| formula | symmetry | system | method | remark | density of states within about 0.2 eV of the Fermi level [states/eV per atom] |
|---|---|---|---|---|---|
| PbGe₂SnTe₅ | #156 | at 1 gigapascals | WC | doubtful | 0.493 |